Calculated properties

At the r2SCAN+rVV10 level, orthorhombic Ba2HfAs3 [Cmcm, No. 63] shows a shear modulus of 23.9 GPa, a Young modulus of 61.2 GPa, a Poisson's ratio ν of 0.28, a mass per unit volume of 6.26 g/cm3, a bulk modulus B of 45.8 GPa and a universal elastic anisotropy (AU) of 0.63. According to r2SCAN, rhombohedral ScMgPd4Ga2 [R-3m, No. 166] has a reflectance at 450 nm of 42 %, a reflectance at 550 nm of 47 %, a reflectance at 633 nm of 46 % and a reflectance at 650 nm of 47 %.